Computed values

[DFT-r2SCAN] Ti3CS (Cmcm): atomic volume = 12.9 Å^3/atom
[DFT-r2SCAN] PdYbAs (P-62m): ΔE_f = -1.15 eV atom⁻¹
[DFT-r2SCAN] AuAg5Pd6 (Cmmm): unscreened free-carrier plasma energy ħω_p = 6.16 eV, lowest unscreened intraband plasma energy over electric-field directions = 5.85 eV, plasmonic quality factor −ε_1/ε_2 at 633 nm = 0.44, fraction of incident sunlight absorbed by an opaque specimen = 35 %, visible light transmittance of a 10 nm film = 32 %, width of the energy range where the principal components of Re ε differ in sign = 0.00 eV
[DFT-r2SCAN] AuCuHf (I4mm): DOS at E_F = 0.32 per eV per atom
[DFT-r2SCAN] Al5Cu2Ba (Immm): C11 = 158 GPa, C12 = 47.7 GPa, C13 = 31.6 GPa, C22 = 163 GPa, C23 = 32.9 GPa, C33 = 138 GPa
[DFT-r2SCAN] Au5In2Ga (P1): C24 = 2.3 GPa, C25 = 6.4 GPa, C26 = 11.5 GPa, C34 = 3.4 GPa, C35 = -6.5 GPa, C36 = -2.4 GPa
[r2SCAN+rVV10] C17H15BrO4 (Pc): atomic volume = 9.9 Å^3/atom
[r2SCAN+rVV10] Cs2N3Cl (P4/mbm): conduction-band effective mass = 0.73 m_0
[DFT-r2SCAN] Pt9Cr2V (P4/mmm): ΔE_f = -0.41 eV atom⁻¹
[DFT-r2SCAN] Zn3Ba2Si4 (C2/m): average Bader volume per Ba atom = 25.2 Å³, average Bader volume per Zn atom = 17.1 Å³, average Bader volume per Si atom = 23.0 Å³
[r2SCAN+rVV10] K4HgBi2 (R-3m): average Bader volume per K atom = 27.8 Å³, average Bader volume per Hg atom = 50.0 Å³, average Bader volume per Bi atom = 72.7 Å³
[DFT-r2SCAN] SnInPd6 (P4/mmm): average net Bader charge per Pd atom = -0.29 e, average net Bader charge per In atom = 0.84 e, average net Bader charge per Sn atom = 0.89 e
[r2SCAN+rVV10] GaLa3Sb (P2_1/m): ΔE_f = -0.90 eV atom⁻¹
[DFT-r2SCAN] Al9Ga2Ca3 (Immm): interband ε_2 at 3 eV = 18, interband ε_2 at 5 eV = 3.9
[r2SCAN shifted to the HSE06 gap] Cs3B12H12I (R-3m): RI at 589 nm (polarization ⊥ c) = 1.80, refractive index n_c at 589 nm = 1.79
[DFT-r2SCAN] Sr2PdCuAs4 (Amm2): unscreened free-carrier plasma energy ħω_p = 4.83 eV, lowest unscreened intraband plasma energy over electric-field directions = 2.14 eV, lowest plasmon energy = 14.12 eV, plasmonic quality factor −ε_1/ε_2 at 633 nm = 0.17, fraction of incident sunlight absorbed by an opaque specimen = 45 %, visible light transmittance of a 10 nm film = 48 %